Calculated properties

V_Si near the SiO2/Si0.5Ge0.5(001) interface (Si0.5Ge0.5 pseudomorphic to Si) (0.9 Å into the Si0.5Ge0.5 from interface 1, at a site bonded to 1 Ge + 2 O + 1 Si) was studied in TASK (remark: one site in one model; shallow levels aren't counted; the defect moves or rebonds away from this site), where its q(EF = E_VBM), Si0.5Ge0.5 equals 0.00 e and its stable defect charge state at EF = EC of Si0.5Ge0.5 equals -1 e.